{"formula": "TaNbMoRh", "sg": "P4mm", "xc": "SCAN", "density of states within about 0.2 eV of the Fermi level [states/eV per atom]": 0.711, "mean Fermi velocity [10⁵ m/s]": 4.080}
{"formula": "Sc3AlSi2", "sg": "Immm, #71", "xc": "SevenNet-0 (machine-learned potential)", "shear modulus (Hill average) [GPa]": 34.81, "Young's modulus (Hill average) [GPa]": 92.23, "Poisson's ratio (Hill average)": 0.325, "longitudinal speed of sound in a polycrystal [km/s]": 6.489, "transverse speed of sound in a polycrystal [km/s]": 3.304, "elastic Debye temperature [K]": 413.6}
{"formula": "CrCuSe4", "sg": "P2/m, #10", "xc": "DFT-LDA", "density of states within about 0.4 eV of the Fermi level [states/eV per atom]": 0.414, "largest spin moment on one atom [μB]": 2.603}
{"formula": "ScYAl2N4", "sg": "P2/m", "case": "on the lattice of ScInAl2N4", "xc": "HSE", "calculated band gap [eV]": 1.61}
{"formula": "CuCd2GaSe4", "sg": "I-42m, #121", "xc": "evGW0@r2SCAN", "calculated band gap [eV]": 0.81}
{"formula": "MgCd2O3", "sg": "P-3m1, #164", "case": "(0001) plane strained biaxially by -1.5%", "xc": "r²SCAN", "energy relative to the unstrained cell [meV/atom]": 4.640, "mean in-plane stress, positive in tension [GPa]": -4.033}
{"formula": "TaNiAl", "sg": "Imma, #74", "xc": "PET-OMat-S (machine-learned potential)", "volume [Å³ per atom]": 14.1}
{"formula": "Sc3S2", "sg": "R-3m, #166", "case": "uniaxial ε_[0001] = +2.4%, ε⊥ = 0", "xc": "GGA-PBEsol", "resistivity times mean free path, ρλ (along c) [10⁻¹⁶ Ω m²]": 16.16, "energy relative to the unstrained cell [meV/atom]": 5.151, "uniaxial stress, positive in tension [GPa]": 3.564}
{"formula": "Mg2Cd2STe3", "sg": "Cm, #8", "xc": "PET-OMAD-S (machine-learned potential)", "shear modulus (Hill average) [GPa]": 13.15, "Young's modulus (Hill average) [GPa]": 35.61, "Poisson's ratio (Hill average)": 0.354, "longitudinal speed of sound in a polycrystal [km/s]": 3.545, "transverse speed of sound in a polycrystal [km/s]": 1.687, "elastic Debye temperature [K]": 180.0}
{"formula": "AlSiS", "sg": "R-3m, #166", "case": "(0001) plane strained biaxially by -0.75%", "xc": "DFT-LDA", "energy relative to the unstrained cell [meV/atom]": 1.076, "mean in-plane stress, positive in tension [GPa]": -1.120}
{"formula": "RbTlCuAuI4", "sg": "C2, #5", "case": "-0.5% uniaxial strain parallel to [100]", "xc": "HSE", "energy relative to the unstrained cell [meV/atom]": 0.042, "uniaxial stress, positive in tension [GPa]": -0.066}
{"formula": "Hg2SSe", "sg": "Pmn21", "case": "on the lattice of Cd2SSe", "xc": "HSE", "calculated band gap [eV]": 0.00}